According to HSE06+D3(BJ), a Br-for-Se substitution (BrSe) (site 2 of 2) in monoclinic InGa<sub>5</sub>Se<sub>2</sub>S<sub>4</sub> [Cm] (1 out of 6) has an energy of substitution of 1.58 eV.
At the PET-OMat-S (machine-learned potential) level, a Mn-for-Co substitution (MnCo) in tetragonal RuCoCu<sub>2</sub> [P4/mmm] (1 out of 9) shows an energy of substitution of -0.40 eV.
According to r2SCAN+D3(BJ), a N-for-O substitution (NO) (4-fold site) in rhombohedral NaBiZr<sub>2</sub>O<sub>6</sub> [R3] (1 out of 18) has an energy of substitution of 5.15 eV.
At the r2SCAN level, an In-for-Zn substitution (InZn) in hexagonal Ta<sub>4</sub>ZnC<sub>2</sub>P [P-6m2] (1 out of 4) shows an energy of substitution of -0.16 eV.
According to HSE06, an Ac-for-Ba substitution (AcBa) in rhombohedral Ba<sub>2</sub>LaTaO<sub>6</sub> [R-3] (1 out of 8) (remark: doubtful: it includes the strain energy of another functional's geometry) has an energy of substitution of 0.97 eV.
At the r2SCAN level, a Cu-for-Pd substitution (CuPd) (site 2 of 3) in rhombohedral Zr<sub>3</sub>Pd<sub>4</sub> [R-3] (1 out of 16) shows an energy of substitution of 1.17 eV.
According to PBEsol, a Ta-for-Ir substitution (TaIr) in arsenopyrite-type IrN<sub>2</sub> (1 out of 12) has an energy of substitution of -1.83 eV.
At the HSE06 level, a Fe substitutional (FeB) (6-fold site) in alpha-B [R-3m] (1 out of 48) shows an energy of substitution of 4.15 eV.